Calculated properties

The (110) surface of MoCoSi (F-43m) (7.8 Å film) was studied in DFT-PBEsol, where its valence band maximum below the vacuum level equals 4.9 eV.
Within DFT-r2SCAN, the (010) face of monoclinic Ca2SiO4 (C2S) (C2/c) (11.0 Å film) is found to have a valence band maximum below the vacuum level of 6.7 eV.
The (110) face of monoclinic CsAuTe2Se (C2/c) (11.6 Å film) was studied in DFT-PBEsol, where its valence band maximum below the vacuum level equals 3.9 eV.
The (010) face of monoclinic Tl2Te3 (dithallium tritelluride) (C2/c) (9.7 Å film) was studied in DFT-HSE06, where its valence band maximum below the vacuum level equals 4.9 eV.
The (100) face of tetragonal BaSr3Sb2O (I4mm) (9.9 Å film) was studied in TASK, where its valence band maximum below the vacuum level equals 2.0 eV.
Within DFT-r2SCAN, the (110) face of low-cristobalite aluminum orthophosphate (10.2 Å film) is found to have a valence band maximum below the vacuum level of 8.5 eV.
Within r2SCAN+rVV10, the (110) face of monoclinic Sc2Zr2O7 (C2/m) (10.6 Å film) is found to have a valence band maximum below the vacuum level of 7.1 eV.
The (11-20) face of trigonal HfPt2O6 (P-31m) (10.4 Å film) was studied in DFT-PBEsol, where its valence band maximum below the vacuum level equals 6.2 eV.
The (010) face of orthorhombic Sc2S2Te (Immm) (12.6 Å film) was studied in DFT (LDA), where its valence band maximum below the vacuum level equals 5.7 eV.
The (100) face of orthorhombic Hg2Zn3S5 (Imm2) (7.8 Å film) was studied in DFT (LDA), where its valence band maximum below the vacuum level equals 6.0 eV.
The (010) face of monoclinic Pb2Cd2S3Te (Cm) (6.1 Å film) was studied in DFT-r2SCAN, where its valence band maximum below the vacuum level equals 5.3 eV.
Within r2SCAN+D3(BJ), a sheet of Al2Si2P3Br3 (P31m) (1 layer) (remark: doubtful) is found to have a valence band maximum below the vacuum level of 6.4 eV.